With a learned potential, we obtain for tetragonal AlMn2Rh4Si in No. 123 (pair: Al Si) a lowest antisite-pair formation energy from a machine-learning interatomic potential of 0.00 eV and a MLIP energy difference (most favourable other ordered configuration in a small cell minus this one) of -3 meV per atom.
With a learned potential, we obtain for rhombohedral Li3Mn4O7 in No. 146 (pair: Li Mn) a lowest antisite-pair formation energy from a machine-learning interatomic potential of 0.23 eV and a MLIP energy difference (most favourable other ordered configuration in a small cell minus this one) of -14 meV per atom.